Simulation summary

When a neutral Te-site vacancy (site 4 of 8) in Ge2BiSb3Te8 (Cm) (42 atoms per supercell) is calculated with r²SCAN+rVV10, the average outward breathing displacement of the defect's nearest neighbours is -0.094 Å and the largest host-atom relaxation distance is 0.271 Å.
When a neutral Sc-on-Ga antisite in Ga2Zn2Pt2Sc (R-3m) (28 atoms per supercell) is calculated with r2SCAN meta-GGA, the average outward breathing displacement of the defect's nearest neighbours is 0.048 Å and the largest host-atom relaxation distance is 0.192 Å.
When a neutral Pt-on-W antisite (next to 4 Ni and 8 W) in NiPtW6 (P4/mmm) (32 atoms per supercell) is calculated with r2SCAN meta-GGA, the average outward breathing displacement of the defect's nearest neighbours is -0.026 Å and the largest host-atom relaxation distance is 0.064 Å.
When a neutral Zn-site vacancy (next to 4 Se) in Zn4Se3Te (Amm2) (32 atoms per supercell) is calculated with r2SCAN meta-GGA, the average outward breathing displacement of the defect's nearest neighbours is -0.042 Å and the largest host-atom relaxation distance is 0.145 Å.
When a neutral Sb-on-As antisite (site 2 of 3) in In5AlAs3Sb3 (P3m1) (36-atom cell) is calculated with r2SCAN meta-GGA, the average outward breathing displacement of the defect's nearest neighbours is 0.136 Å and the largest host-atom relaxation distance is 0.160 Å.
We ran r2SCAN meta-GGA on a neutral Pt-on-Ir antisite in Al4Pt3IrY2 (P-4m2) (40 atoms per supercell) and found that its average outward breathing displacement of the defect's nearest neighbours is 0.026 Å and its largest host-atom relaxation distance is 0.044 Å.
We ran DFT (PBEsol) on a neutral As-site vacancy (9-fold site) in Co6HfAs4 (P-6m2) (33 atoms per supercell) and found that its average outward breathing displacement of the defect's nearest neighbours is -0.136 Å and its largest host-atom relaxation distance is 0.275 Å.
We ran r2SCAN meta-GGA on a neutral Mg-site vacancy (site 2 of 5) in InAgMg14 (P4/mmm) (32 atoms per supercell) and found that its average outward breathing displacement of the defect's nearest neighbours is -0.004 Å and its largest host-atom relaxation distance is 0.056 Å.